Calculated properties

crystal	space group	case	theory	remark	result
In3AlN4	P3m1	Sn substituting for In (site 1 of 6), 1 in 18	r2SCAN	-	substitution energy 0.51 eV
Y4AsSe3	Pm-3m	-	r2SCAN	-	lattice constant a 5.773 Å
hexagonal LuPtAs	P6₃/mmc	silicon replacing arsenic, 25% Si doping	r2SCAN	-	density of states within about 0.4 eV of the Fermi level 0.343 states/eV per atom
tetragonal MgV₂O₄	I4₁/amd	tin replacing vanadium, 1 of 8 replaced	r2SCAN	not the ground state	lattice constant a 6.015 Å; lattice constant c 8.428 Å; mean distance from the doped site to its 6 nearest neighbours 2.060 Å; change in volume per atom 3.186 %
RuCo3Si8	Fmmm	Ni substituting for Co (site 2 of 2), 1 in 6	r2SCAN	-	lattice constant a 7.585 Å; lattice constant b 7.619 Å; lattice constant c 10.92 Å; mean distance from the doped site to its 8 nearest neighbours 2.345 Å; change in volume per atom 0.307 %
HfZrCu2Sn4	P4mm	-	r2SCAN+D3(BJ)	-	density of states within about 0.4 eV of the Fermi level 0.392 states/eV per atom
BaNiO3	P63mc	V substituting for Ni, 1 in 6	HSE06	doubtful	calculated widest gap near the Fermi level 1.533 eV
tetragonal TaPO₅	P4/nmm	arsenic replacing phosphorus, 1 of 8 replaced	r2SCAN	-	lattice constant a 6.482 Å; lattice constant c 3.996 Å; mean distance from the doped site to its 4 nearest neighbours 1.658 Å; change in volume per atom 0.900 %
tetragonal TaNb₉	P4/mmm	(101) slab, 12.8 Å thick layer	r2SCAN	-	mean distance to the nearest neighbour 2.759 Å; distance between the film's outermost nuclei 11.84 Å; shortest distance between two atoms 2.671 Å
tetragonal CuSnSb₂	I4̄2d	(110) slab, 6.5 Å thick layer	r2SCAN	-	surface energy 0.58 J/m²
Pd3AuZn4	P4/mmm	(110) surface, 8.2 Å film	r2SCAN	-	work function 4.64 eV
orthorhombic Hf₆Ta₄Ga₅Ge	Amm2	distant dopant pair	r2SCAN	-	lattice constant a 10.85 Å; lattice constant b 13.63 Å; lattice constant c 7.881 Å; shortest distance between the two Ge atoms 5.424 Å
Ti2Pd2Ag	P4/mbm	-	PBEsol	without LO-TO splitting	top optical phonon 285 cm⁻¹
orthorhombic Mg₂Cd₃AgCu₂	C222	-	r2SCAN	-	density of states within about 0.4 eV of the Fermi level 0.250 states/eV per atom
cubic MgLaCuZn	F4̄3m	-	PET-MAD-S 1.6 (machine-learned potential)	-	longitudinal speed of sound in a polycrystal 3.572 km/s; transverse speed of sound in a polycrystal 1.597 km/s; elastic Debye temperature 194.3 K
Rb2PoBr6	I4/m	Te substituting for Br (3-fold site), 1 in 24	r2SCAN	-	net spin moment of the cell 1 μB; largest spin moment on one atom 0.595 μB
orthorhombic La₅Pd₂Al	Fmmm	lead replacing aluminum, 1 of 4 replaced	PBEsol	-	density of states within about 0.4 eV of the Fermi level 1.207 states/eV per atom
tetragonal AgIn₃As₂Te₂	P4̄m2	tin replacing indium (next to 2 As and 2 Te), 1 of 12 replaced	HSE06	doubtful	net spin moment of the cell 0.997 μB
monoclinic Ta₅Cu	C2/m	(110) slab, 6.4 Å thick layer	HSE06	-	calculated band gap 0.00 eV
tetragonal CoAu₅	P4/mmm	-	r2SCAN	-	density of states within about 0.2 eV of the Fermi level 0.372 states/eV per atom; spin polarisation near the Fermi level -20.12 %; largest spin moment on one atom 2.176 μB
tetragonal LaTi₂Rh₂	I4/mmm	(100) slab, 4.3 Å thick layer	r2SCAN+D3(BJ)-ATM+SOC	-	work function 3.58 eV
orthorhombic Mg₂CoRhSi	Pmc2₁	-	OFR2	-	calculated band gap 0.00 eV
trigonal In₈Te₃Se₄S	P3m1	neutral tellurium vacancy (site 3 of 3), 48-atom cell, μi = μi(pure element)	MACE-MPA-0 (machine-learned potential)	doubtful: it includes the strain energy of another functional's geometry	defect formation energy 1.19 eV
tetragonal Hf₃Zn₂In	P4/mmm	(110) slab, 8.5 Å thick layer	HSE06	-	calculated band gap 0.00 eV